With PBEsol on HSE06 geometries, we obtain for the platinum–tellurium complex (Pt_Si–Te_Si) in c-Si (charge +1, spin 1/2, about Cs symmetry, nucleus: Te with 3 Si at 2.57 Å and 1 Pt at 2.59 Å, part of the defect, 2.59 Å from the atom with the most spin) (remark: rough, as it's sensitive to the k-mesh; the isotropic part lacks core polarization; in a test radical the isotropic part was over 25% off the all-electron value) an isotropic ¹²⁵Te hyperfine coupling a of -150 MHz and an axial ¹²⁵Te hyperfine coupling b (A∥ = a + 2b) of 4.47 MHz.